NaCdCl3 (R-3, no. 148)
functional: DD-PBE0
calculated energy gap: 6.61 eV

Zr2GaB (R-3m), +1% biaxial strain in the (11-20) plane
functional: DFT-PBEsol
volume: 17.4 Å³ per atom

MgZrPd2 (P63/mmc, no. 194)
functional: r2SCAN+SOC
E_f: -0.66 eV atom⁻¹

HfSn2S4Se2 (P-3m1, no. 164)
functional: HSE06+D3(BJ)
absorption edge at α = 10 μm⁻¹: 2.761 eV
reflectivity at 589 nm: 26.67 %
index of refraction at 589 nm: 3.135
extinction coefficient k at 589 nm: 0.048
index of refraction at 193 nm: 2.719
extinction coefficient k at 193 nm: 1.986

PbSrPBr (R3m, no. 160), [1-100] axis strained uniaxially by +1.5%
functional: vdW-DF-cx
calculated energy gap: 1.42 eV

SrCuF4 (I4/mcm)
functional: SevenNet-0 (machine-learned potential)
E_f: -2.72 eV atom⁻¹

Cs2TiF2I4 (C2/m, no. 12)
functional: DFT-r2SCAN
E_f: -2.16 eV atom⁻¹

LaNiO2 (P4/mmm, no. 123), [001] axis strained uniaxially by +2.4%
functional: DFT-PBEsol
remark: doubtful
volume: 12.8 Å³ per atom

Mo2Sn3S6Se4 (P3m1, no. 156), at the lattice parameters of V2Sn3S6Se4
functional: rev-vdW-DF2
remark: doubtful: the average over energy may be far from the value at the Fermi level itself, and can even change the other way
electronic DOS in a window of about ±0.4 eV centered on the Fermi energy: 0.365 states/eV per atom

Co3Pb (Cmcm)
functional: DFT-PBEsol
theoretical density: 11.85 g cm⁻³
nearest-neighbor distance averaged over all atoms: 2.414 angstrom
unit-cell parameter a: 7.103 angstrom
b-axis length: 8.089 angstrom
lattice parameter c: 3.745 angstrom
mean bond length between the Pb site and its 10 nearest neighbours: 2.681 angstrom

C5H4Br2OS2 (C2/c, no. 15), P = 3 GPa
functional: rVV10
calculated lowest direct bandgap: 1.944 eV

CoNi2Pt3Al6 (Pm, no. 6)
functional: DFT-PBEsol
electronic DOS in a window of about ±0.4 eV centered on the Fermi energy: 0.460 states/eV per atom

Y8Pd (P-62m, no. 189), -2.4% biaxial (0001) strain at constant perpendicular cell length
functional: MEAM (force field)
E_strained − E_unstrained: 13.40 meV/atom
mean in-plane stress σ∥ (positive = tensile): -3.063 GPa

PtZn7Cd (Fmm2, no. 42)
functional: MS1
calculated energy gap: 0.00 eV

PdAu2F5 (C2/m, no. 12)
functional: DFT-PBEsol
volume: 16.1 Å³ per atom

C4H6N4O3Se2 (P-1), on the lattice of C4H6N4O3S2
functional: HSE06+D3(BJ)
electron band mass: 2.15 m0

ordered Cd0.2Zn0.8Se0.6Te0.4 (Cm, no. 8)
functional: SevenNet-0 (machine-learned potential)
volume: 27.0 Å³ per atom

Pd3Cu2AgIn2 (R3m, no. 160)
functional: DFT-r2SCAN
volume: 15.6 Å³ per atom

Ni7AlGe2 (I4/mmm, no. 139), (001) in-plane biaxial strain of +1.5%
functional: DFT-r2SCAN
volume: 12.4 Å³ per atom

In2GeF6 (C2/m), on the lattice of In2TiF6
functional: DFT-PBEsol
optical transition energy (median): 4.995 eV

ScTiMn4 (P4/mmm)
functional: PET-OMat-S (machine-learned potential)
C44: 93.95 GPa
polycrystalline Poisson's ratio ν (Hill average): 0.188
longitudinal sound speed in the polycrystalline material: 5.827 km/s
aggregate shear-wave velocity VS: 3.613 km/s
θD from the mean sound velocity: 500.6 K

UPt4Cd (F-43m)
functional: DFT-r2SCAN
remark: not the ground state; doubtful
volume: 18.2 Å³ per atom

ScHf3C2Te2 (P-6m2, no. 187)
functional: PET-MAD-S 1.6 (machine-learned potential)
bulk modulus B: 129 GPa

UCoP2 (I4/mmm, no. 139)
functional: DFT-PBEsol
net magnetization: 0.39 Bohr magnetons per atom